{"compound": "amorphous indium gallium zinc oxide with an atomic ratio of In:Ga:Zn = 1:4:1", "system": "O atom (bonded to 2 In and 2 Ga; 3.71 Å from the defect) at interstitial H (charge -1; as H on metal; nearest metals In at 1.8 Å, In at 3.0 Å, Ga at 3.1 Å, Ga at 3.2 Å and Ga at 3.2 Å)", "method": "HSE06 on r²SCAN geometries", "remark": "such values missed their lab check; a learned potential made the glass; usually not the lowest form at this charge; includes a lasting rearrangement of the glass", "C_Q(¹⁷O) [MHz]": 3.25}
{"compound": "the reaction AlCl3* → AlCl2* + Cl* on Al-terminated RuAl(100) precovered with 13.0 F per nm²", "system": "1.07 nm² cell", "method": "harmonic transition-state theory on r²SCAN+rVV10//rev-vdW-DF2", "remark": "the same calculation in rev-vdW-DF2 missed its lab check on clean surfaces' barriers; the surface itself rearranges; the layer rearranges into a higher form than its reference, and a lower one may exist; the barrier may be too high, as the path starts above the reactants' lowest state; the saddle has no imaginary mode on a rigid slab; may be too fast, as any rise to the separated fragments isn't counted", "200 °C forward rate constant, log10(k/s⁻¹)": 9.5, "300 °C forward rate constant, log10(k/s⁻¹)": 9.9, "400 °C forward rate constant, log10(k/s⁻¹)": 10.2}
{"compound": "six-coordinate site of α-AlF3(01-12)", "system": "reaction Al* + 3 F* + 3 Hacnac(g) → Al vacancy + Al(acnac)3(g) + 3 HF(g) (acnac = 4-iminopent-2-en-2-olate) at a top Al atom (originally bonded to 6 F), surface area of 1.92 nm² per cell", "method": "RPBE//r²SCAN+rVV10", "remark": "r2SCAN+rVV10 missed its lab check on which materials etch", "overall reaction energy per atom removed [eV]": 3.88}
{"compound": "hydroxylated α-cristobalite SiO2(101) (single silanols, 4.9 OH/nm²)", "system": "band of the torsion of OH bonded to Si (one mode per cell) at the reacting site before the step Zn-O-H* + HfCl4 → Zn-O-HfCl3* + HCl (earlier: ZnMe2 binds at O-H and loses Me as CH4, then H2O replaces the grafted group's Me with OH, releasing CH4), in-plane cell area of 1.6 nm²", "method": "r²SCAN+rVV10", "remark": "such values missed their lab check in r2SCAN+rVV10", "ω_harm [cm-1]": 962}
{"compound": "WN", "space_group": "Pm-3m, no. 221", "system": "Fe on the W site (Fe(W))", "method": "PBEsol on r²SCAN geometries", "Fe site moment, m(Fe) [μ_B]": 0}
{"compound": "amorphous GaZnO_x (Ga/Zn = 1/5)", "system": "O atom (neighbours Zn at 1.95 Å (which has 4 O), Zn at 1.95 Å (4 O), Zn at 1.98 Å (4 O), Zn at 2.06 Å (5 O)), defect-free, melt-quenched sample 2, broadened by 1 eV, energy scale aligned to the experimental peak of ZnO", "method": "r²SCAN with half a core hole", "remark": "such values missed their lab check; a learned potential made the glass", "onset energy of the oxygen K-edge NEXAFS spectrum at the 0.25 Mb level [eV]": 531.86, "spectral centroid Ec of the oxygen K-edge absorption in the range 528 to 548 eV [eV]": 538.90, "X-ray absorption peak energy Ep (O K edge, 1st of 3 peaks) [eV]": 534.6, "E_peak (O K-edge XAS, 2nd of 3 peaks) [eV]": 537.3, "hν at O K-edge XAS peak 3 of 3 [eV]": 541.9}
{"compound": "β-Si3N4(0001) (6.0 NH2/nm², 6.0 NH/nm²)", "system": "surface N atom (bonded to 2 Si, and to Ni of the adsorbate; 1.5 Å below the adsorbate-free surface's top heavy atom) beside the adsorbed product of the step N-H* + NiCp2 → N-Ni(C5H5)* + CpH, adsorbed at an areal density of 0.67/nm²", "method": "r²SCAN+rVV10", "remark": "the product may have lower forms", "N-Si bond length (min) [Å]": 1.67, "max. N-Si bond distance [Å]": 1.68, "bond length between surface N and adsorbate Ni [Å]": 1.92}
{"compound": "reaction CHC* → CH* + C* on Al-terminated D023-ZrAl3(110)", "method": "RPBE//rev-vdW-DF2", "remark": "the saddle has no imaginary mode on a rigid slab", "activation barrier relative to the adsorbed reactant [eV]": 1.29}
{"compound": "gas-phase reaction Ir[MeC(NMe)2](CO)2 + O → Ir(CH3NC(CH2)NCH3)(CO)2 + OH", "system": "Me-amd: N,N'-dimethylacetamidinate", "method": "ωB97X-D3(BJ)", "ΔS‡(298 K, 1 bar) from separated reactants on the triplet surface [J/(mol K)]": -169.4, "ZPE term in the triplet-channel enthalpy barrier referenced to infinitely separated reactants [kJ/mol]": -8.4}
{"compound": "otherwise hydrogen-terminated 4H-SiC(000-1) surface with steps one bilayer high", "system": "reaction SiH2Cl* + H* → SiH2* + HCl(g) (elimination from an adsorbed fragment; the group's Cl leaves with the other site's H, and its Si atom bonds to that site) at an atom of a step's edge and a top atom bonded to it (Si-SiH2Cl and C-H), A = 2.62 nm² per surface cell", "method": "r²SCAN+rVV10", "bond distance of the new Si-C bond in the product state [Å]": 1.89}
{"compound": "amorphous InGaO_x (In/Ga = 1/5)", "system": "Ga atom (bonded to 4 O; to 5 O without the defect; 3.85 Å from the defect) at an O vacancy holding one H (charge -1; as H on metal; the missing O was bonded to 3 Ga; nearest metals Ga at 2.0 Å, Ga at 2.2 Å, Ga at 2.2 Å, Ga at 3.4 Å and In at 3.5 Å)", "method": "LAK on r²SCAN geometries", "remark": "such values missed their lab check; a learned potential made the glass; it may ionize in a larger cell; metals trap two of the electrons, and in HSE06 such forms are almost never as stable as charge +1", "⁷¹Ga quadrupolar coupling constant C_Q [MHz]": 29.9}
{"compound": "Pca2₁ ZrO2", "system": "(011) thin film, -3% biaxial misfit strain, collective polarization reversal with the roles of the polar and spacer layers interchanged", "method": "r²SCAN+rVV10", "remark": "not checked against measurements", "ferroelectric switching energy barrier [meV per formula unit]": 28.9, "½ΔP on switching, c-axis component [μC/cm2]": 59.6, "spontaneous polarisation normal to the film surface, Ps,⊥ [μC/cm2]": 43.4}